- AgCsTe3Th [Cmcm]: r2SCAN+rVV10 volume per atom 36.8 Å³/atom